Compound & Space group & System & Theory & Result & measured \\
\hline
BeGa2S4 & I-42m, tetragonal & - & r2SCAN & density 3.40 g/cm3; E_hull (compound itself excluded from the hull) -16 meV per atom; atomisation energy per atom 3.97 eV per atom & - \\
Y2FeAl4Ge2 & I4/mmm, tetragonal & - & r2SCAN & density 4.84 g/cm3; E_hull (compound itself excluded from the hull) -19 meV per atom; atomisation energy per atom 4.48 eV per atom; total DOS at the Fermi energy 0.36 per eV per atom & - \\
Tb2PdAl4Ge2 & I4/mmm, tetragonal & - & r2SCAN & density 6.50 g/cm3; E_hull (compound itself excluded from the hull) 1 meV per atom; total DOS at the Fermi energy 0.31 per eV per atom & - \\
SbSiTe3 & R-3 & - & r²SCAN+D4 & density 5.40 g/cm3; E_hull (compound itself excluded from the hull) -24 meV per atom & - \\
LaMg4Al2 & Cmmm, orthorhombic & - & r2SCAN & density 2.90 g/cm3; E_hull (compound itself excluded from the hull) 24 meV per atom; atomisation energy per atom 2.77 eV per atom; total DOS at the Fermi energy 0.43 per eV per atom & - \\
Sc5HfC4 & C2/m, monoclinic & - & r²SCAN+rVV10 & density 4.86 g/cm3; E_hull (compound itself excluded from the hull) 25 meV per atom; atomisation energy per atom 6.56 eV per atom; total DOS at the Fermi energy 0.19 per eV per atom & - \\
LiHg3 & P63/mmc, hexagonal & - & r2SCAN & density 11.76 g/cm3; E_hull (compound itself excluded from the hull) 7 meV per atom; atomisation energy per atom 0.95 eV per atom; total DOS at the Fermi energy 0.27 per eV per atom & - \\
MgP2 & P43212, tetragonal & - & r2SCAN & density 2.07 g/cm3; E_hull (compound itself excluded from the hull) 60 meV per atom; atomisation energy per atom 3.31 eV per atom & - \\
GeNb2O6 & Pnma & - & r2SCAN & density 4.77 g/cm3; E_hull (compound itself excluded from the hull) 88 meV per atom; atomisation energy per atom 6.22 eV per atom & - \\
WPt & P4/mmm, tetragonal & - & r2SCAN & density 20.58 g/cm3; E_hull (compound itself excluded from the hull) 98 meV per atom; atomisation energy per atom 6.99 eV per atom; total DOS at the Fermi energy 0.70 per eV per atom & - \\
GdGa2 & P6/mmm, hexagonal & - & r2SCAN & density 7.72 g/cm3; E_hull (compound itself excluded from the hull) -81 meV per atom; atomisation energy per atom 3.98 eV per atom; total DOS at the Fermi energy 0.36 per eV per atom & - \\
Pd4Au3In & I4/mmm, tetragonal & - & r2SCAN & density 14.31 g/cm3; E_hull (compound itself excluded from the hull) -13 meV per atom; atomisation energy per atom 3.95 eV per atom; total DOS at the Fermi energy 0.17 per eV per atom & - \\
perovskite NdCrO3 & - & - & r²SCAN+U & density 7.02 g/cm3; E_hull (compound itself excluded from the hull) -118 meV per atom & density = 7.088 g/cm³ (perovskite, from unit-cell volume) \\
SmMn6Sn6 & P6/mmm, hexagonal & - & r2SCAN & density 7.58 g/cm3; E_hull (compound itself excluded from the hull) 6 meV per atom; total DOS at the Fermi energy 0.52 per eV per atom & - \\
HfZrCN & R3m & - & r²SCAN+rVV10 & density 10.03 g/cm3; E_hull (compound itself excluded from the hull) 8 meV per atom; atomisation energy per atom 7.90 eV per atom; total DOS at the Fermi energy 0.23 per eV per atom & - \\
ordered Mg0.75Zn0.25Te & I-42m, tetragonal & - & r2SCAN & density 4.15 g/cm3; E_hull (compound itself excluded from the hull) 12 meV per atom; atomisation energy per atom 2.89 eV per atom & - \\
Sc2Rh3Ga & R-3m, rhombohedral & - & r2SCAN & density 7.99 g/cm3; E_hull (compound itself excluded from the hull) 164 meV per atom; atomisation energy per atom 5.42 eV per atom; total DOS at the Fermi energy 0.47 per eV per atom & - \\
Sc3In2Te6 & C2/m & - & r²SCAN+rVV10 & density 5.54 g/cm3; E_hull (compound itself excluded from the hull) 42 meV per atom; atomisation energy per atom 4.06 eV per atom; total DOS at the Fermi energy 0.29 per eV per atom & - \\
Pr2Al2Ge & Cmcm, orthorhombic & - & r2SCAN & density 5.47 g/cm3; E_hull (compound itself excluded from the hull) 1 meV per atom; total DOS at the Fermi energy 0.38 per eV per atom & - \\
Hf15VO32 & P1 & - & r2SCAN & density 9.82 g/cm3; E_hull (compound itself excluded from the hull) 17 meV per atom; atomisation energy per atom 7.69 eV per atom & - \\
HgCd2Te3 & P3m1, trigonal & - & r2SCAN & density 6.33 g/cm3; E_hull (compound itself excluded from the hull) 2 meV per atom; atomisation energy per atom 2.01 eV per atom & - \\
CaMg6Ga2 & P4/mmm & - & r2SCAN & density 2.65 g/cm3; E_hull (compound itself excluded from the hull) 8 meV per atom; atomisation energy per atom 2.20 eV per atom; total DOS at the Fermi energy 0.33 per eV per atom & - \\
ZrTi2Sn & Cmcm & no spin & r2SCAN & density 6.57 g/cm3; atomisation energy per atom 4.95 eV per atom; total DOS at the Fermi energy 0.604 per eV per atom & - \\
AgS2 & Pa-3, cubic & - & r2SCAN & density 4.80 g/cm3; E_hull (compound itself excluded from the hull) -19 meV per atom; atomisation energy per atom 2.99 eV per atom; total DOS at the Fermi energy 0.44 per eV per atom & - \\